DFT results

- BaPdBi (space group #194): r2SCAN+rVV10 computed band gap with SOC 0.00 eV
- LaPt₂SnSi (space group #129): DFT (r2SCAN) average Bader charge of La 1.67 e, average Bader charge of Pt -1.43 e, average Bader charge of Sn 0.34 e, average Bader charge of Si 0.85 e
- AuIn (space group #63): DFT (r2SCAN) formation energy from the elements -0.27 eV atom⁻¹ [observed: AuIn (phase not stated): formation enthalpy -10.8 kcal/mol (298.15 K)]
- CaLaRu₂Sn₂ (space group #99): DFT (r2SCAN) shortest Ru–Sn distance 2.68 Å, shortest Ca–Ru distance 3.08 Å, shortest La–Ru distance 3.09 Å
- CoIn (space group P6/mmm): DFT (r2SCAN) C_abs/V of a small sphere in water (400–700 nm) 20 μm²/μm³, C_abs/V of a small sphere in water (700–1350 nm) 4.8 μm²/μm³
- SrCaSe₂ (space group #129): r2SCAN+rVV10 K0 50 GPa
- Fe₂Ni₈Pd (space group #12): DFT (r2SCAN) 46 component of the elastic stiffness tensor in Voigt notation -1.0 GPa
- Zr₂Cu₂GeSiP₂ (space group #115): DFT (r2SCAN) magnitude of e²qQ/h at the Ge site 60.0 MHz, max. NQR freq. (Ge) 9.99 MHz, silicon electric field gradient (Vzz) -5.68 ×10²¹ V/m², electric field gradient asymmetry η at the silicon nucleus 0.00, phosphorus electric field gradient (Vzz) 3.50 ×10²¹ V/m², electric field gradient asymmetry η at the phosphorus nucleus 0.00
- Ga₇Al₅ (space group #12): DFT (r2SCAN) 46 component of the elastic stiffness tensor in Voigt notation 0.5 GPa
- Ti₂CoIr₉ (space group #123): DFT (r2SCAN) formation energy from the elements -0.50 eV atom⁻¹
- YbNi₂Zn₃ (space group #191): DFT (r2SCAN) ⟨V_Bader⟩(Yb) 16.2 Å^3, ⟨V_Bader⟩(Ni) 14.7 Å^3, ⟨V_Bader⟩(Zn) 14.9 Å^3
- LaGaSnGe (space group #47): DFT (r2SCAN) number of electrons in occupied 5d states per La atom 2.4, occupied La 5d band center relative to the Fermi level -2.88 eV, number of electrons in occupied 4f states per La atom 0.2, occupied La 4f band center relative to the Fermi level -1.36 eV, number of electrons in occupied 4s states per Ga atom 1.3, occupied Ga 4s band center relative to the Fermi level -5.50 eV
- TaCoNi₂ (space group #123): DFT (r2SCAN) volume per atom 11.9 Å3/atom
- NaUF5 (space group P21/c): r2SCAN+U net spin moment 0.29 μB per atom
- MgRh₂IrC (space group #123): DFT (r2SCAN) shortest Ir–C distance 2.00 Å, shortest Rh–C distance 2.03 Å, shortest Mg–Rh distance 2.85 Å
- (NH₄)₂MoF₆ (space group #164): r2SCAN+U+rVV10 hull distance 0.0 meV per atom, mass per unit volume 2.87 g/cc
- Ca₂ZnAl₂ (space group #12): DFT (r2SCAN) formation energy from the elements -0.29 eV atom⁻¹
- RbSnBr₂F (space group #11): r2SCAN+rVV10 average Bader charge of Rb 0.87 e, average Bader charge of Sn 1.28 e, average Bader charge of Br -0.68 e, average Bader charge of F -0.80 e
- Y₂Zr₂O₅S₂ (space group #139): DFT (r2SCAN) yttrium electric field gradient (Vzz) 0.38 ×10²¹ V/m², electric field gradient asymmetry η at the yttrium nucleus 0.00, zirconium electric field gradient (Vzz) 4.81 ×10²¹ V/m², electric field gradient asymmetry η at the zirconium nucleus 0.00, magnitude of e²qQ/h at the Zr site 20.5 MHz, max. NQR freq. (Zr) 6.14 MHz
- La₂RhAgAu (space group #11): DFT (r2SCAN) D(EF) 0.73 per eV per atom
- CsK₃Na₂Sb₂ (space group #156): r2SCAN+rVV10 formation energy from the elements -0.57 eV atom⁻¹
- Rb₂Ga₂O(OH)₆ (space group #41): DFT (r2SCAN) b-axis hole effective mass 8.6 m0, a-axis hole mass mh,a 41 m0, mh* along c 45 m0
- Rb₄NaCd₃F₁₂ (space group #229): DFT (r2SCAN) μ_Cd 0.08 Bohr magnetons
- La₂AuO₂ (space group #139): DFT (r2SCAN) shear modulus μ 21.5 GPa, modulus of elasticity 58.5 GPa, ν 0.36, mass per unit volume 7.93 g/cc, hydrostatic bulk modulus 69.4 GPa, A^U 5.7